* Rh2O3(100) (space group Pbcn), 14.5 Å film: SCAN+rVV10 ionization energy 4.86 eV
* CaFeCoC2 (space group I-4m2), (100) surface, 6.8 Å film: r²SCAN+rVV10 ionization energy 4.40 eV
* LuHOSe(100) (space group P21/m), 5.1 Å film: optPBE-vdW ionization energy 5.53 eV
* MgBrAt (space group C2/m), two-dimensional (2D) nanosheet, 2 layers: r²SCAN+D3(BJ) ionization energy 6.02 eV
* Ca2CuF8(100) (space group C2/m), 4.4 Å film: GAM ionization energy 6.47 eV
* Sr3CaS4(110) (space group P4/mmm), 8.8 Å film: AM05 ionization energy 4.10 eV
* SrCaO2(110) (space group P4/mmm), 12.4 Å film: LDA ionization energy 3.48 eV
* Ca2Ta2O7(110) (space group C2/m), 5.4 Å film: HSE12+SOC ionization energy 8.17 eV
* Rb2MgHF3(100) (space group Immm), 6.1 Å film: LDA ionization energy 4.81 eV
* CsAuTeSe2(001) (space group C2/c), 14.5 Å film: r²SCAN+D4 ionization energy 4.90 eV
* Sc2AlNbO7 (space group Cm), (010) surface, 4.4 Å film: r²SCAN+rVV10 ionization energy 5.83 eV
* Sn2S3Se (space group C2/m), two-dimensional (2D) nanosheet, 2 layers: r²SCAN+D3(BJ) ionization energy 6.53 eV
* In2AsSb(110) (space group I-42d), 6.7 Å film: r²SCAN ionization energy 4.94 eV
* Rb2AgTaS4 (space group Fddd), (010) surface, 13.5 Å film: r²SCAN ionization energy 5.00 eV
* NaAg2Cl3(100) (space group I4/mmm), 9.7 Å film: HSE06 ionization energy 6.29 eV
* Li2ZrO3(100) (space group Cmmm), 8.4 Å film: r²SCAN ionization energy 5.94 eV
* MgZrSb2(10-10) (space group P-3m1), 7.1 Å film: HSE06 (remark: doubtful: this k-mesh is coarse for a metal) ionization energy 4.81 eV
* Ca2LaTaO6(010) (space group C2/m), 8.8 Å film: r²SCAN (remark: doubtful: the cells may differ in a second way, such as a distortion that only some of them made, so their differences needn't come from the stated change) ionization energy 6.22 eV
* Pb2SeTe(100) (space group Pmn21), 11.1 Å film: r²SCAN ionization energy 4.75 eV
* ScBi2SbSe6 (space group Cm), two-dimensional (2D) nanosheet, 2 layers: r²SCAN (remark: doubtful) ionization energy 5.88 eV
* Sc2CS(11-20) (space group P63/mmc), 8.5 Å film: r²SCAN+rVV10 ionization energy 4.20 eV
* Bi2Sb2Se3Te3 (space group P2/m), two-dimensional (2D) nanosheet, 2 layers: HISS+SOC ionization energy 5.45 eV
* MgO(11-20) (space group P63mc), 4.9 Å film: HISS ionization energy 6.90 eV [experiment: MgO (Fm-3m): ionisation energy = 6.7 eV (MIES)]
* WSSe (space group Pnma), two-dimensional (2D) nanosheet, 1 layer: HISS ionization energy 5.91 eV